First-principles data

When Zr8SiCN6 in C2/m is calculated with r²SCAN (remark: doubtful: the cell and its end members may not have kept one structure), the formation energy referenced to the P2/m phases of Zr4CN3 and Zr4SiN3 is 41.03 meV atom⁻¹.